Simulation summary

BEEF-vdW gives the (10-10) face of Ti$_{3}$IrCo$_{2}$ (P-3m1) (11.0-Å-thick slab) an electron work function of 4.15 eV. PBEsol gives the (100) face of HfPtPd$_{2}$ (I4/mmm) (5.9-Å-thick slab) a DOS near E$_{F}$ (about ±0.2 eV) of 0.517 states/eV per atom. mBEEF gives CrPt$_{7}$ (Fm-3m) a DOS near E$_{F}$ (about ±0.4 eV) of 1.206 states/eV per atom, a spin polarisation of the electronic states near the Fermi level of 24.20 % and a maximum spin magnetic moment on a single atom of 3.431 Bohr magnetons. r2SCAN+D3(BJ)-ATM gives the (0001) face of Mg$_{3}$YZn$_{3}$ (P6$_{3}$/m) (9.1-Å-thick slab) an electron work function of 3.72 eV. r2SCAN+rVV10 predicts that the (001) face of NiSi (nickel monosilicide) (Pmmn) (9.4-Å-thick slab) has a DOS near E$_{F}$ (about ±0.2 eV) of 0.397 states/eV per atom. optPBE-vdW predicts that Hf$_{5}$Si$_{4}$ (P4$_{1}$2$_{1}$2) has a DOS near E$_{F}$ (about ±0.4 eV) of 0.514 states/eV per atom. PBEsol gives ScAu$_{2}$AgGa$_{2}$ (P-3m1) a DOS near E$_{F}$ (about ±0.4 eV) of 0.448 states/eV per atom. HSE06+D3(BJ) gives V substituting for Hf in HfTiSnS6 (P3m1) (1 in 4) a calculated largest gap near E$_{F}$ of 0.795 eV, a cell spin magnetic moment of 1 Bohr magnetons and a maximum spin magnetic moment on a single atom of 1.495 Bohr magnetons. HSE06 gives the (100) face of Mg$_{5}$In$_{2}$Ga (I4/mmm) (6.7-Å-thick slab) (remark: doubtful: it includes the strain energy of another functional's geometry) a specific surface energy of 0.66 J/m². r2SCAN predicts that a neutral Co-on-Fe antisite in Fe2Co3Ge (P-3m1) (36-atom cell) (remark: doubtful) has a DOS near E$_{F}$ (about ±0.4 eV) of 0.287 states/eV per atom and a spin polarisation of the electronic states near the Fermi level of -0.13 %. PBEsol predicts that ScHf4Rh5 (P4/mmm) (remark: without LO-TO splitting) has a top zone-centre optical mode of 250 cm-1. HSE12+SOC gives BeZn2STe2 (P63mc) a calculated E$_{g}$ (direct) of 1.444 eV.